PET-OMat, by classical dynamics run on MgCo2(PO4)2 in P21/c, temperature: 1600 finished: mean linear thermal expansion from 300 K to 1600 K in dynamics under a universal potential = 15.5 10⁻⁶/K